crystal  space group  case  theory  remark  result
amorphous InGaZnO₄  -  O atom (bonded to 1 In, 1 Ga and 1 Zn; 3.76 Å from the defect) at interstitial H (charge -1; as H on metal; nearest metals In at 1.9 Å, In at 2.0 Å, Zn at 3.3 Å, Zn at 3.3 Å and Ga at 3.3 Å)  r2SCAN meta-GGA  such values missed their lab check; a learned potential made the glass; usually not the lowest form at this charge  C_Q(¹⁷O) 6.07 MHz; EFG tensor asymmetry 0.62
α-quartz SiO2  P3221  C on Si's site next to a vacancy of O, charge +2, C1 symmetry, local vibrational mode: the 2nd highest of 2 found about its light atoms  RPBE at r2SCAN's lattice  its lab check passed, but had no case like this; further local modes may be missing  harmonic wavenumber 1438 cm^-1